DFT results

formula & space group & case & functional & result \\
\hline
Sc$_2$Hf$_2$Zr & R$\bar{3}$m, no. 166 & - & r2SCAN meta-GGA & electronic density of states near the Fermi level (within about 0.4 eV) 1.409 states/eV per atom \\
RhIn5 & I4/mcm & neutral In vacancy (9-fold site), 24-atom cell & r²SCAN+SOC & electronic density of states near the Fermi level (within about 0.4 eV) 0.361 states/eV per atom \\
IrWO$_5$ & Pm, no. 6 & - & r²SCAN+SOC & electronic density of states near the Fermi level (within about 0.4 eV) 0.256 states/eV per atom \\
HfTi2VSi8 & P1 & neutral Si vacancy (next to 2 Hf, 2 Si and 4 Ti), 36-atom cell & r2SCAN meta-GGA & electronic density of states near the Fermi level (within about 0.4 eV) 0.322 states/eV per atom \\
Ca$_2$PtPd$_3$Si$_4$ & P$\bar{4}$m2, no. 115 & neutral Ca$_{\mathrm{Pd}}$ (4-fold site), 40 atoms per supercell & DFT (PBEsol) & electronic density of states near the Fermi level (within about 0.4 eV) 0.427 states/eV per atom \\
NiSn4 & P4/nbm & Al substituting for Sn, 6.25% Al & DFT (PBEsol) & electronic density of states near the Fermi level (within about 0.4 eV) 0.443 states/eV per atom \\
Y$_2$HfPt$_3$Si$_4$ & P$\bar{4}$m2, no. 115 & Au$_{\mathrm{Pt}}$ (8-fold site), 1 in every 9 substituted & TM & electronic density of states near the Fermi level (within about 0.4 eV) 0.342 states/eV per atom \\
Sr$_2$Pd$_5$Au$_5$ & Pmmm, no. 47 & In$_{\mathrm{Au}}$ (12-fold site), 1 in every 10 substituted & r2SCAN meta-GGA & electronic density of states near the Fermi level (within about 0.4 eV) 0.362 states/eV per atom \\
BaPtN & P4$_2$/mmc, no. 131 & Pb$_{\mathrm{Pt}}$, 1 in every 8 substituted & GAM & electronic density of states near the Fermi level (within about 0.4 eV) 0.447 states/eV per atom \\
Ba2ZrFeO6 & I4/mmm & - & DFT (PBEsol) & electronic density of states near the Fermi level (within about 0.4 eV) 0.324 states/eV per atom; spin polarization P close to the Fermi level -95.30 %; largest single-site spin moment (m$_{max}$) 1.619 μB \\
LaGa$_2$Si$_2$ & P$\bar{3}$m1, no. 164 & - & DFT (PBEsol) & electronic density of states near the Fermi level (within about 0.4 eV) 0.406 states/eV per atom \\
HfCo$_2$P$_2$ & P$\bar{3}$m1, no. 164 & neutral V$_{\mathrm{Hf}}$, 30 atoms per supercell & HSE06 hybrid DFT & electronic density of states near the Fermi level (within about 0.4 eV) 0.456 states/eV per atom \\